Simulation summary

| compound | space group | case | functional | remark | surface energy [J/m^2] |
|---|---|---|---|---|---|
| hexagonal Rh3Sn2Bi(10-11) slab | P6/mmm, No. 191 | - | DFT (r2SCAN) | perhaps lowered by a distortion | 1.23 |
| tetragonal Hf2ZnGe2As2(111) slab | P-4m2, No. 115 | - | DFT (r2SCAN) | - | 1.14 |
| orthorhombic Li2BeF4 (FLiBe) | Cmcm, No. 63 | (100) slab | DFT (r2SCAN) | - | 0.40 |
| rhombohedral VCr3Si(01-15) slab | R3m, No. 160 | - | DFT (r2SCAN) | may be polar | 2.63 |
| monoclinic MoTeSe(001) slab | Pm, No. 6 | - | r2SCAN+rVV10 | - | 0.17 |
| FeAl2Si | P42/mnm | (112) surface | DFT (r2SCAN) | - | 1.52 |
| orthorhombic LaInSb2(100) slab | Pnma, No. 62 | - | DFT (r2SCAN) | - | 0.61 |
| cubic Th3Sb4(310) slab | I-43d, No. 220 | - | DFT (r2SCAN) | may be polar | 0.99 |
| La6BiSe7 | R3 | (02-21) surface | DFT (r2SCAN) | - | 0.59 |
| cubic MgHg3Se4(100) slab | P-43m, No. 215 | - | r2SCAN+rVV10 | - | 0.27 |
| trigonal Cs7Ag4(10-13) slab | P3, No. 143 | - | DFT (r2SCAN) | perhaps lowered by a distortion | 0.13 |
| Li2Ba2(SO4)3 | P213 | (110) surface | DFT (r2SCAN) | - | 0.47 |